## AlNiFeNb (F-43m)
r²SCAN results
elastic shear modulus: 96.2 GPa
E-modulus: 247 GPa
Poisson coefficient: 0.28
ρ: 7.35 g/cm³
bulk modulus of elasticity: 190 GPa
A^U: 0.33

## CeTl2F6 (Immm)
r²SCAN results
elastic shear modulus: 8.6 GPa
E-modulus: 24.1 GPa
Poisson coefficient: 0.41
ρ: 6.59 g/cm³
bulk modulus of elasticity: 42.8 GPa
A^U: 4.2

## beta-Ta2N
r²SCAN results
elastic shear modulus: 163 GPa
E-modulus: 414 GPa
Poisson coefficient: 0.27
ρ: 15.7 g/cm³
bulk modulus of elasticity: 302 GPa
A^U: 0.17
lab value: Ta2N (P63/mmc): Young's modulus = 400 GPa (film, vacuum annealed at 600 C, on sapphire, nanoindentation); Ta2N (hexagonal, P63/mmc): density = 15.86 g/cm³ (theoretical density); Ta2N (phase not stated): bulk modulus = 360 GPa

## C10H14Cl2MnN2O2 (P-1)
r²SCAN+rVV10 results
elastic shear modulus: 8.3 GPa
E-modulus: 21.6 GPa
Poisson coefficient: 0.31
ρ: 1.72 g/cm³
bulk modulus of elasticity: 18.7 GPa
A^U: 1.3

## AlZnCa2 (Amm2)
r²SCAN results
elastic shear modulus: 21.6 GPa
E-modulus: 53.6 GPa
Poisson coefficient: 0.24
ρ: 2.68 g/cm³
bulk modulus of elasticity: 31.8 GPa
A^U: 1.9

## CrB2F8 (C2/c)
r²SCAN+U results
elastic shear modulus: 7.8 GPa
E-modulus: 20.8 GPa
Poisson coefficient: 0.33
ρ: 2.81 g/cm³
bulk modulus of elasticity: 15.1 GPa
A^U: 7.4

## Ir2ZrHfSr (I-4m2)
r²SCAN results
elastic shear modulus: 32.0 GPa
E-modulus: 88.0 GPa
Poisson coefficient: 0.38
ρ: 10.8 g/cm³
bulk modulus of elasticity: 119 GPa
A^U: 0.62

## VLiRb2S4 (Fddd)
r²SCAN+rVV10 results
elastic shear modulus: 9.7 GPa
E-modulus: 24.7 GPa
Poisson coefficient: 0.28
ρ: 2.73 g/cm³
bulk modulus of elasticity: 18.2 GPa
A^U: 0.82

## Sn6Mn6Sc (P6/mmm)
r²SCAN results
elastic shear modulus: 49.6 GPa
E-modulus: 119 GPa
Poisson coefficient: 0.20
ρ: 7.41 g/cm³
bulk modulus of elasticity: 63.8 GPa
A^U: 0.10

## Zn7PdLa2 (P-4m2)
r²SCAN results
elastic shear modulus: 19.4 GPa
E-modulus: 53.8 GPa
Poisson coefficient: 0.39
ρ: 7.23 g/cm³
bulk modulus of elasticity: 79.5 GPa
A^U: 0.71

## ZrCuAl (Imma)
r²SCAN results
elastic shear modulus: 81.6 GPa
E-modulus: 202 GPa
Poisson coefficient: 0.24
ρ: 6.20 g/cm³
bulk modulus of elasticity: 127 GPa
A^U: 0.01

## ZnPt3Y2Ge4 (P-4m2)
r²SCAN results
elastic shear modulus: 34.9 GPa
E-modulus: 96.3 GPa
Poisson coefficient: 0.38
ρ: 10.1 g/cm³
bulk modulus of elasticity: 130 GPa
A^U: 0.46

## MoNbMnO6 (P42nm)
r²SCAN+U results
elastic shear modulus: 77.0 GPa
E-modulus: 202 GPa
Poisson coefficient: 0.31
ρ: 5.42 g/cm³
bulk modulus of elasticity: 177 GPa
A^U: 1.1

## SrMgSe2 (R-3m)
r²SCAN+rVV10 results
elastic shear modulus: 32.1 GPa
E-modulus: 80.8 GPa
Poisson coefficient: 0.26
ρ: 4.47 g/cm³
bulk modulus of elasticity: 55.7 GPa
A^U: 0.07

## HfBaSeS2 (P4/mmm)
r²SCAN+rVV10 results
elastic shear modulus: 44.8 GPa
E-modulus: 113 GPa
Poisson coefficient: 0.26
ρ: 5.91 g/cm³
bulk modulus of elasticity: 78.4 GPa
A^U: 0.40

## C8H7CoNO5 (P-1)
r²SCAN+rVV10 results
elastic shear modulus: 14.5 GPa
E-modulus: 37.8 GPa
Poisson coefficient: 0.30
ρ: 2.11 g/cm³
bulk modulus of elasticity: 23.2 GPa
A^U: 7.0

## Ta3K3Si2O13 (P-62m)
r²SCAN results
elastic shear modulus: 81.9 GPa
E-modulus: 199 GPa
Poisson coefficient: 0.22
ρ: 5.50 g/cm³
bulk modulus of elasticity: 115 GPa
A^U: 0.38

## AlLaSrO4 (I4mm)
r²SCAN results
elastic shear modulus: 90.1 GPa
E-modulus: 228 GPa
Poisson coefficient: 0.26
ρ: 5.94 g/cm³
bulk modulus of elasticity: 161 GPa
A^U: 0.16
lab value: AlLaSrO4 (tetragonal, I4/mmm): density = 5.93 g/cm³

## Ag2GeSe2S (Cmc21)
r²SCAN+rVV10 results
elastic shear modulus: 12.8 GPa
E-modulus: 35.5 GPa
Poisson coefficient: 0.39
ρ: 5.54 g/cm³
bulk modulus of elasticity: 49.5 GPa
A^U: 0.46

## Y4AsP2 (Cmcm)
r²SCAN results
elastic shear modulus: 45.4 GPa
E-modulus: 114 GPa
Poisson coefficient: 0.26
ρ: 4.74 g/cm³
bulk modulus of elasticity: 79.7 GPa
A^U: 0.25

## Y2BaO4 (Pnma)
r²SCAN results
elastic shear modulus: 63.6 GPa
E-modulus: 163 GPa
Poisson coefficient: 0.28
ρ: 5.77 g/cm³
bulk modulus of elasticity: 123 GPa
A^U: 0.11
lab value: Young's modulus = 108 GPa (orthorhombic)

## Li2Ba2ThS5 (C2/m)
r²SCAN+rVV10 results
elastic shear modulus: 25.5 GPa
E-modulus: 64.2 GPa
Poisson coefficient: 0.26
ρ: 4.57 g/cm³
bulk modulus of elasticity: 43.1 GPa
A^U: 0.50

## Rb3As (P63/mmc)
r²SCAN+rVV10 results
elastic shear modulus: 6.0 GPa
E-modulus: 15.7 GPa
Poisson coefficient: 0.30
ρ: 3.30 g/cm³
bulk modulus of elasticity: 13.4 GPa
A^U: 0.93

## AlZn2Ti (P4/mmm)
r²SCAN results
elastic shear modulus: 81.6 GPa
E-modulus: 198 GPa
Poisson coefficient: 0.21
ρ: 5.79 g/cm³
bulk modulus of elasticity: 116 GPa
A^U: 0.14

## cubic perovskite MgAgF3
r²SCAN results
elastic shear modulus: 44.4 GPa
E-modulus: 115 GPa
Poisson coefficient: 0.29
ρ: 5.25 g/cm³
bulk modulus of elasticity: 92.9 GPa
A^U: 0.21

## Rb4H2S (I41/amd)
r²SCAN+rVV10 results
elastic shear modulus: 8.3 GPa
E-modulus: 21.1 GPa
Poisson coefficient: 0.27
ρ: 2.79 g/cm³
bulk modulus of elasticity: 15.2 GPa
A^U: 1.0

## Bi2Ba2O5 (P4/mmm)
r²SCAN results
elastic shear modulus: 33.8 GPa
E-modulus: 89.6 GPa
Poisson coefficient: 0.33
ρ: 7.90 g/cm³
bulk modulus of elasticity: 83.4 GPa
A^U: 5.0

## Ta6WFe (I4/mmm)
r²SCAN results
elastic shear modulus: 79.5 GPa
E-modulus: 212 GPa
Poisson coefficient: 0.33
ρ: 16.3 g/cm³
bulk modulus of elasticity: 210 GPa
A^U: 0.08

## CuMn3(PO4)4 (Pm)
r²SCAN+U results
elastic shear modulus: 53.4 GPa
E-modulus: 125 GPa
Poisson coefficient: 0.17
ρ: 3.78 g/cm³
bulk modulus of elasticity: 63.9 GPa
A^U: 0.48

## TaV2O6 (P1)
r²SCAN+U results
elastic shear modulus: 75.5 GPa
E-modulus: 195 GPa
Poisson coefficient: 0.29
ρ: 6.12 g/cm³
bulk modulus of elasticity: 153 GPa
A^U: 0.65

## La6GeS5 (C2/m)
r²SCAN+rVV10 results
elastic shear modulus: 44.6 GPa
E-modulus: 113 GPa
Poisson coefficient: 0.27
ρ: 5.63 g/cm³
bulk modulus of elasticity: 80.8 GPa
A^U: 1.7

## Sr2IrGe (Amm2)
r²SCAN results
elastic shear modulus: 21.6 GPa
E-modulus: 56.3 GPa
Poisson coefficient: 0.30
ρ: 6.50 g/cm³
bulk modulus of elasticity: 47.0 GPa
A^U: 0.26